Crystal, Case, Method, Remark, Result
amorphous In-Zn mixed oxide with a molar In-to-Zn ratio of 5:1, "O atom (bonded to 3 In and 1 Zn; 3.51 Å from the defect) at interstitial H (charge -1; as a hydroxyl; nearest metals In at 2.7 Å, In at 2.8 Å, In at 2.8 Å, In at 2.8 Å and In at 2.9 Å)", HSE06 on r²SCAN geometries, "such values missed their lab check; a learned potential made the glass; metals trap two of the electrons, and in HSE06 such forms are almost never as stable as charge +1; includes a lasting rearrangement of the glass", quadrupole coupling C_Q of ¹⁷O 2.09 MHz
non-crystalline Ga₂O₃, "O atom (bonded to 3 Ga; 2.75 Å from the defect) at an O vacancy (charge +2; the missing O was bonded to 3 Ga; nearest metals Ga at 2.2 Å, Ga at 2.3 Å, Ga at 2.7 Å, Ga at 3.3 Å and Ga at 3.8 Å)", HSE06 on r²SCAN geometries, such values missed their lab check; a learned potential made the glass, quadrupole coupling C_Q of ¹⁷O 7.09 MHz
amorphous InGaZnO_x (In/Ga/Zn molar ratio 2/1/1), "O atom (bonded to 1 In and 2 Ga; 2.74 Å from the defect) at an O vacancy holding one H (charge +1; as H on metal; the missing O was bonded to 3 In and 1 Ga; nearest metals In at 2.0 Å, Ga at 2.0 Å, In at 2.7 Å, In at 3.3 Å and Ga at 3.6 Å)", LAK on r²SCAN geometries, such values missed their lab check; a learned potential made the glass, quadrupole coupling C_Q of ¹⁷O 4.55 MHz
amorphous InGaZnO₄ generated with a cooling rate of 270 K/ps, "O atom (bonded to 1 In and 2 Ga; 3.99 Å from the defect) at interstitial H (charge -1; as a hydroxyl; nearest metals Ga at 2.5 Å, Zn at 2.6 Å, Ga at 2.6 Å, In at 2.8 Å and Ga at 3.0 Å)", LAK on r²SCAN geometries, "such values missed their lab check; a learned potential made the glass; metals trap two of the electrons, and in HSE06 such forms are almost never as stable as charge +1; includes a lasting rearrangement of the glass", quadrupole coupling C_Q of ¹⁷O 3.05 MHz
amorphous InGaZnO_x (In/Ga/Zn molar ratio 1/1/2), "O atom (bonded to 2 In, 1 Ga and 1 Zn; to 2 In and 1 Ga without the defect; 2.84 Å from the defect) at an O vacancy holding two H (charge 0; as two H on metals; the missing O was bonded to 2 In and 2 Zn; nearest metals Zn at 1.8 Å, In at 2.2 Å, In at 2.4 Å, Zn at 3.0 Å and Ga at 3.4 Å)", r2SCAN, such values missed their lab check; a learned potential made the glass, quadrupole coupling C_Q of ¹⁷O -1.83 MHz; field-gradient asymmetry η 0.29
amorphous InGaZnO_x (In/Ga/Zn molar ratio 10/1/1), "O atom (bonded to 4 In at 2.10 to 2.29 Å), non-defective cell, melt-quench realization 2", HSE06 on r²SCAN geometries, such values missed their lab check; a learned potential made the glass, quadrupole coupling C_Q of ¹⁷O -2.13 MHz
amorphous In-Ga-Zn oxide (In:Ga:Zn = 1:2:1), "O atom (bonded to 2 In and 2 Ga; to 1 In and 2 Ga without the defect; 2.58 Å from the defect) at interstitial H (charge -1; as H on metal; nearest metals Ga at 1.6 Å, Ga at 2.4 Å, Ga at 2.7 Å, Ga at 2.8 Å and Zn at 3.4 Å)", LAK on r²SCAN geometries, such values missed their lab check; a learned potential made the glass; usually not the lowest form at this charge, quadrupole coupling C_Q of ¹⁷O -3.55 MHz
amorphous In-Ga mixed oxide with a molar In-to-Ga ratio of 1:2, "O atom (bonded to 2 In and 1 Ga; 2.60 Å from the defect) at an O vacancy (charge +2; the missing O was bonded to 4 In; nearest metals In at 2.0 Å, In at 2.2 Å, In at 2.5 Å, Ga at 3.2 Å and In at 3.5 Å)", HSE06 on r²SCAN geometries, such values missed their lab check; a learned potential made the glass; includes a lasting rearrangement of the glass, quadrupole coupling C_Q of ¹⁷O 4.98 MHz